When 1,3-CHD* → cyclo[CH2CHCHCHCHCH]* + H* on the Mo(110) surface (chd: 1,3-cyclohexadiene) is calculated with rev-vdW-DF2 (remark: not checked against measurements), the reaction energy for separately adsorbed reactants and products is -0.60 eV.